Computed values

Calculations on a neutral vacancy on the cerium sublattice (V$_\text{Ce}$) in cubic PtCeBa$_2$O$_6$ (Fm$\bar{3}$m) (40-atom simulation cell) with HSE06 yield a calculated widest gap near the Fermi level of 1.671 eV, a calculated gap between filled and empty levels of 0.000 eV and a largest spin moment on one atom of 0.401 μB.
Calculations on selenium replacing phosphorus (Se$_\text{P}$) (site 1 of 3) in monoclinic Al$_2$PSb (Cm) (16.7% Se doping) with HSE06 yield a calculated widest gap near the Fermi level of 1.254 eV and a calculated gap between filled and empty levels of 0.000 eV.
With r2SCAN0, we obtain for scandium replacing titanium (Sc$_\text{Ti}$) in triclinic TiCa$_4$N$_4$ (P$\bar{1}$) (1 in every 4 substituted) (remark: doubtful: the run may have ended in a false, metastable or unconverged electronic or spin state) a calculated widest gap near the Fermi level of 2.170 eV, a calculated gap between filled and empty levels of 0.000 eV, a net spin moment of the cell of 0.500 μB and a largest spin moment on one atom of 0.264 μB.
With BLYP, we obtain for antimony replacing platinum (Sb$_\text{Pt}$) in monoclinic CsHPtF$_6$ (C2) (1 in every 4 substituted) a calculated widest gap near the Fermi level of 1.292 eV and a calculated gap between filled and empty levels of 0.000 eV.
With HSE06, we obtain for phosphorus replacing tellurium (P$_\text{Te}$) (site 7 of 8) in monoclinic HgCd$_6$MgTe$_8$ (Pm) (1 in every 16 substituted) a calculated widest gap near the Fermi level of 1.308 eV and a calculated gap between filled and empty levels of 0.000 eV.
Calculations on a neutral vacancy on the sulfur sublattice (V$_\text{S}$) (4-fold site) in orthorhombic Ta$_2$MgS$_4$ (Imm2) (35-atom simulation cell) with r2SCAN yield a calculated widest gap near the Fermi level of 0.396 eV and a calculated gap between filled and empty levels of 0.396 eV.
With HSE06, we obtain for a neutral strontium-on-calcium antisite (Sr$_\text{Ca}$) in rhombohedral CaSrNI (R3m) (28-atom simulation cell) a calculated widest gap near the Fermi level of 3.080 eV and a calculated gap between filled and empty levels of 3.080 eV.
Calculations on a neutral aluminum-on-antimony antisite (Al$_\text{Sb}$) (site 3 of 3) in tetragonal Al$_4$InSb$_5$ (I$\bar{4}$m2) (30-atom simulation cell) with vdW-DF-C09 yield a calculated widest gap near the Fermi level of 0.852 eV and a calculated gap between filled and empty levels of 0.000 eV.
With PBEsol, we obtain for lanthanum replacing lutetium (La$_\text{Lu}$) in fergusonite NbLuO$_4$ (C2/c) (1 in every 4 substituted) a calculated widest gap near the Fermi level of 3.605 eV and a calculated gap between filled and empty levels of 3.605 eV.
With HISS, we obtain for platinum replacing tin (Pt$_\text{Sn}$) in orthorhombic SnCa$_2$O$_4$ (Pbam) (1 in every 4 substituted) a calculated widest gap near the Fermi level of 4.639 eV and a calculated gap between filled and empty levels of 4.639 eV. In experiments on undoped SnCa2O4 (Pbam), the band gap is 5.05 eV.
With HSE06, we obtain for mercury replacing indium (Hg$_\text{In}$) (site 3 of 7) in monoclinic In$_7$P$_4$As$_3$ (Cm) (14.3% Hg doping) a calculated widest gap near the Fermi level of 0.522 eV and a calculated gap between filled and empty levels of 0.000 eV.
With HSE06, we obtain for rhombohedral Ca$_4$N$_2$BrI (R$\bar{3}$m) a calculated widest gap near the Fermi level of 3.423 eV and a calculated gap between filled and empty levels of 3.423 eV.
With HSE06, we obtain for a neutral vacancy on the magnesium sublattice (V$_\text{Mg}$) (4-fold site) in orthorhombic PdMg$_2$O$_4$ (Imma) (56-atom simulation cell) (remark: doubtful) a calculated widest gap near the Fermi level of 1.266 eV.
Calculations on gold replacing thallium (Au$_\text{Tl}$) (site 1 of 2) in hexagonal TlK (P6$_3$/mmc) (1 in every 16 substituted) with HSE06 (remark: doubtful) yield a calculated widest gap near the Fermi level of 0.211 eV, a calculated gap between filled and empty levels of 0.211 eV and a net spin moment of the cell of 2 μB.
With r2SCAN, we obtain for a neutral aluminum interstitial (Al$_\text{i}$) in monoclinic Al$_2$In$_3$NP$_4$ (Cm) (30-atom simulation cell) a calculated widest gap near the Fermi level of 0.619 eV and a calculated gap between filled and empty levels of 0.000 eV.
Calculations on monoclinic CuAuTeSe$_3$ (P2$_1$/m) with HSE06 yield a calculated widest gap near the Fermi level of 0.340 eV and a calculated gap between filled and empty levels of 0.340 eV.